Simulation summary

DFT (PBEsol) run on PbSeS (Ima2, No. 46) (remark: doubtful: the cell and its end members may not have kept one structure) finished: mixing enthalpy with respect to I4/mcm PbSe2 and I4/mcm PbS2 = 13.93 meV atom⁻¹